{"compound": "bare TiSi2 (001) substrate (C54 phase)", "system": "Ti atom (in C6H18N3Ti; bonded to 3 N and H, and to 2 Si of the surface) of reacted TiCp(NMe2)3 (split into C6H18N3Ti (on Si and Ti) and C5H5 (on Ti)), adsorbate coverage of 0.64 per nm²", "method": "r2SCAN ΔSCF on r2SCAN+rVV10 geometries", "remark": "its lab check passed, but had no case like this; the thin slab distorts; the surface is metastable, as it has a lower form; other products may be lower; less sure for a transition metal in a compound", "core-level Ti 2p3/2 binding-energy shift (relative to the substrate's own line) [eV]": 1.15, "initial-state part of the Ti 2p3/2 shift (relative to the substrate's own line) [eV]": 1.57, "final-state (screening) part of the Ti 2p3/2 shift (relative to the substrate's own line) [eV]": -0.42}
{"compound": "bare (110)-oriented surface of rutile-structured TiO2", "system": "surface Ti atom (bonded to 5 O, and to Si of the adsorbate; 1.2 Å below the adsorbate-free surface's top heavy atom) beside the adsorbed product of the step Si2Cl6 → SiCl3* + SiCl3* (SiCl3 = trichlorosilyl), adsorbate coverage of 0.87 per nm²", "method": "r2SCAN ΔSCF on r2SCAN+rVV10 geometries", "remark": "its lab check passed, but had no case like this; the product may have lower forms; less sure for a transition metal in a compound", "core-level Ti 2p3/2 binding-energy shift (relative to the substrate's own line) [eV]": -0.48, "initial-state part of the Ti 2p3/2 shift (relative to the substrate's own line) [eV]": -0.28, "final-state (screening) part of the Ti 2p3/2 shift (relative to the substrate's own line) [eV]": -0.20}
{"compound": "bare, unpassivated (100) TiN", "system": "surface Ti atom (bonded to 5 N, and to I of the adsorbate; 0.1 Å below the adsorbate-free surface's top heavy atom) beside intact adsorbed HI, adsorbate coverage of 0.86 per nm²", "method": "PBEsol ΔSCF on r2SCAN+rVV10 geometries", "remark": "its lab check passed, but had no case like this; at best metastable, as a reacted form is lower", "core-level Ti 2p3/2 binding-energy shift (relative to the substrate's own line) [eV]": 0.04}